Computed values

At the PET-OMat-S (machine-learned potential) level, Ge3La2Pd4Zn3 in P6/mmm, hexagonal shows a formation energy per atom of -0.6 eV per atom.
At the r²SCAN level, P substituting for O in HCaOCl in P63mc (25% P) shows an a-axis length of 3.862 Å, a c of 10.99 Å, an average distance from the dopant site to its nearest neighbor of 1.406 Å and a lattice volume change on a per-atom basis of 11.59 %.
At the PBE level, the (11-20) surface of Ga2AlAs3 in P3m1 (6.1 Å film) shows an avg. NN distance rNN of 2.479 Å, a height difference between the highest and lowest nuclei in the film of 4.562 Å and a shortest interatomic distance d_min of 2.456 Å.
According to LDA, a neutral carbon vacancy defect (Vac_C) (next to 3 Si and 1 Ti) in C2SiTi in R3m, rhombohedral (64-atom supercell, elemental reference states) (remark: doubtful: it includes the strain energy of another functional's geometry) has a formation enthalpy of 2.1 eV.